Calculated properties

At the DFT (r2SCAN) level, a P atom occupying a C lattice site (P_C) (next to 1 Nb and 3 Si) in NbSiC2 (P6_3mc, no. 186) (1 out of 16) shows a substitution energy of -0.16 eV.
At the SevenNet-0 (machine-learned potential) level, a Ce atom occupying a Si lattice site (Ce_Si) (site 2 of 2) in GeSi5N8 (I-4, no. 82) (1 out of 10) shows a substitution energy of 0.04 eV.
At the PET-MAD-S 1.6 (machine-learned potential) level, an In atom occupying an Al lattice site (In_Al) in AlAu4 (R-3m, no. 166) (1 out of 7) shows a substitution energy of 0.85 eV.
According to DFT (PBE), a N atom occupying an O lattice site (N_O) (next to 1 Al, 1 Cd and 2 In) in AlInCdO4 (Imma, no. 74) (1 out of 16) has a substitution energy of 4.97 eV.
At the DFT (PBEsol) level, C substituting for N in willemite-II Si3N4 (I-43d) (1 in 16) shows a substitution energy of 3.40 eV.
According to DFT (PBE), an In atom occupying a Ge lattice site (In_Ge) in GeSi3 (P-4m2, no. 115) (1 out of 8) (remark: doubtful: it includes the strain energy of another functional's geometry) has a substitution energy of 1.18 eV.
At the DFT (PBEsol) level, Zn substituting for In (site 2 of 3) in In3GaP3As (Cm) (1 in 12) shows a substitution energy of 0.52 eV.
At the PET-MAD-S 1.6 (machine-learned potential) level, B substituting for C in V2AlC MAX phase (P63/mmc) (1 in 8) shows a substitution energy of 0.94 eV.
At the PET-OMat-S+D3(BJ) (machine-learned potential) level, a Sb atom occupying a Mo lattice site (Sb_Mo) in MoSSe (P-3m1, no. 164) (ε_biaxial = -3%, strain plane (0001) in the ordered-cell basis, doping level 1/8) shows a substitution energy of 5.51 eV.
According to SevenNet-l3i5+D3(BJ) (machine-learned potential), an I atom occupying a S lattice site (I_S) (site 3 of 4) in Ga3InS4 (P3m1, no. 156) (1 out of 16) has a substitution energy of 0.27 eV.
According to DFT-LDA, As substituting for Ge in wurtzite SiGe (P63mc) (1 in 18) (remark: doubtful: it includes the strain energy of another functional's geometry) has a substitution energy of 0.56 eV.
At the DFT (PBE) level, Si substituting for Al in InAlSb2 (P3m1) (under -1.2% of biaxial strain in the (0001) plane, 1 in 9) (remark: doubtful) shows a substitution energy of 1.33 eV.
At the AM05 level, a Bi atom occupying a Se lattice site (Bi_Se) (site 4 of 10) in HgZn3Cd8S2Se10 (P1, no. 1) (1 out of 10) (remark: doubtful: it includes the strain energy of another functional's geometry) shows a substitution energy of 2.27 eV.
At the DFT (PBEsol) level, Sb substituting for Ge (site 1 of 3) in Ge3Si3N8 (Cc) (1 in 6) (remark: doubtful: it includes the strain energy of another functional's geometry) shows a substitution energy of 3.31 eV.
At the DFT (r2SCAN) level, a Nb atom occupying a W lattice site (Nb_W) (site 2 of 2) in W3TaSi8 (P4/mmm, no. 123) (1 out of 6) (remark: doubtful) shows a substitution energy of -0.44 eV.
At the SevenNet-0 (machine-learned potential) level, a B atom occupying a Si lattice site (B_Si) (site 3 of 3) in Ge5Si3 (P3m1, no. 156) (1 out of 12) shows a substitution energy of 1.28 eV.
At the DFT-LDA level, a vanadium atom occupying a Cr lattice site in CrMoW2N4 (P-3m1, no. 164) (1 out of 4) (remark: doubtful) shows a substitution energy of -1.39 eV.
According to PET-OMat-S (machine-learned potential), an In atom occupying a W lattice site (In_W) in WNbS2Te2 (P-6m2, no. 187) (1 out of 4) (remark: doubtful: it includes the strain energy of another functional's geometry) has a substitution energy of 2.95 eV.
According to MACE-MPA-0 (machine-learned potential), an O atom occupying a C lattice site (O_C) (next to 3 Ge and 1 Si) in GeSi3C (P1, no. 1) (1 out of 6) (remark: doubtful: it relaxed to a cell whose proportions differ from the given one's by over 8%) has a substitution energy of -2.55 eV.
At the DFT-LDA level, an O atom occupying a N lattice site (O_N) in w-aluminum nitride (1 out of 24) (remark: doubtful: it includes the strain energy of another functional's geometry) shows a substitution energy of 0.24 eV.
According to DFT (PBE), an Ag atom occupying an Au lattice site (Ag_Au) (6-fold site) in Sn2Au7Cs4 (R-3m, no. 166) (1 out of 14) (remark: doubtful: it includes the strain energy of another functional's geometry) has a substitution energy of 0.33 eV.
According to DFT (PBEsol), an Al atom occupying a Hg lattice site (Al_Hg) in L10 HgPd (1 out of 16) has a substitution energy of -1.11 eV.
At the SevenNet-l3i5 (machine-learned potential) level, an Ag atom occupying a Pb lattice site (Ag_Pb) in ZnPbS2 (P6_3mc, no. 186) (1 out of 8) (remark: doubtful: it includes the strain energy of another functional's geometry) shows a substitution energy of 0.86 eV.
At the rSCAN level, a Te atom occupying a Bi lattice site (Te_Bi) in half-Heusler BiCuMg (1 out of 8) (remark: doubtful: it includes the strain energy of another functional's geometry) shows a substitution energy of -0.20 eV.
At the DFT (PBEsol) level, a Mo atom occupying a Nb lattice site (Mo_Nb) in NbC (niobium monocarbide) (I4/mmm, no. 139) (-0.8% biaxial strain in the (001) plane, 1/16 doping) shows a substitution energy of 1.31 eV.
At the PBE+D3(BJ) level, Sb substituting for Te (site 2 of 3) in Pt4S2Se3Te3 (P3m1) (1 in 9) shows a substitution energy of -0.20 eV.
According to DFT (PBE), a Sn atom occupying a Sb lattice site (Sn_Sb) in CdAgSb (F-43m, no. 216) (1 out of 8) (remark: doubtful) has a substitution energy of 0.05 eV.
According to DFT (PBEsol), a Cd atom occupying a Ga lattice site (Cd_Ga) in AlGaMo6 (Pm-3, no. 200) (1 out of 4) has a substitution energy of 2.12 eV.
According to DFT (PBE), a Zn atom occupying a Ga lattice site (Zn_Ga) in AlGaSb2 (R3m, no. 160) (1 out of 7) has a substitution energy of 0.51 eV.
According to DFT (r2SCAN), a Ga atom occupying an Al lattice site (Ga_Al) in AlCuPt2 (P4/mmm, no. 123) (1 out of 8) has a substitution energy of 0.94 eV.
According to PET-OMat-S (machine-learned potential), a Sb atom occupying a S lattice site (Sb_S) (next to 3 Hf) in a sheet of ZrHf2S6 (1 out of 18) has a substitution energy of 3.07 eV.
At the SevenNet-l3i5 (machine-learned potential) level, Si at a substitutional site (Si_Ge) in lonsdaleite germanium (1 out of 36) shows a substitution energy of 0.03 eV.